Lu5Co4Ge10 (P4/mbm), (210) surface, no spin; r2SCAN meta-GGA; surface energy per unit area: 1.48 J m-2
Be1 S2 Zn1(110) slab (#122); r2SCAN meta-GGA; surface energy per unit area: 0.61 J m-2
Ca2Hf3O8 (P-1), (100) surface; r2SCAN meta-GGA; surface energy per unit area: 1.10 J m-2
Mn3FeCo4Sb2 (I4/mmm), (001) surface; r2SCAN meta-GGA; surface energy per unit area: 0.48 J m-2
K1 O5 Sc3(001) slab (#11); r²SCAN+rVV10; surface energy per unit area: 0.99 J m-2
La6 N2 Sn1 Zn1(110) slab (#225); r2SCAN meta-GGA; surface energy per unit area: 0.99 J m-2
Ag1 H3 Hf1 Zr1(103) slab (#129); r2SCAN meta-GGA; surface energy per unit area: 1.46 J m-2
Ge3Si (P3m1), (11-22) surface; r2SCAN meta-GGA; surface energy per unit area: 1.27 J m-2
Ba9 O17 Sn4(320) slab (#82); r2SCAN meta-GGA; surface energy per unit area: 0.98 J m-2
Hf2 O6 Ti1(001) slab (#14); r2SCAN meta-GGA; surface energy per unit area: 1.35 J m-2
Ba3 Fe2 O8 Ti1(201) slab (#123); r²SCAN+U; surface energy per unit area: 0.98 J m-2
C21 Sc17 Ta4 Ti4(100) slab (#2); r2SCAN meta-GGA; surface energy per unit area: 1.98 J m-2
LaPtAuSn2 (P21/m), (101) surface; r2SCAN meta-GGA; surface energy per unit area: 1.01 J m-2
Nb2MoO3 (P4/mmm), (210) surface; DFT (PBEsol); surface energy per unit area: 2.05 J m-2
Cs3 Pt1 Rb1 Te1(001) slab (#31); r²SCAN+rVV10; surface energy per unit area: 0.28 J m-2
Se4 Y2 Zn1(001) slab (#62); r²SCAN+rVV10; surface energy per unit area: 0.72 J m-2